At the AM05 level, Co replacing Fe in FePd3 (P63/mmc) (1 in 6) (remark: doubtful: it includes the strain energy of another functional's geometry) shows a substitutional energy of 0.6 eV.
According to r²SCAN-L, neutral antisite Ga on the Ti sublattice in TiMo2GaC2 (P63/mmc) (48-atom cell, from the pure elements) (remark: doubtful: it includes the strain energy of another functional's geometry) has a defect formation enthalpy ΔHf of 5.3 eV.
According to GGA-PBEsol, HfZrTi2Ni4Si4 (Cm) has a density of states within about 0.4 eV of the Fermi energy of 0.694 states/eV per atom and a ΔE_mix vs. Amm2 HfTiNi2Si2 and Amm2 ZrTiNi2Si2 of 0.404 meV/atom.
At the DFT-LDA level, a (100)-oriented surface of Au2GeBi2 (P-1) (7.9 Å film) shows a density of states within about 0.2 eV of the Fermi energy of 0.357 states/eV per atom.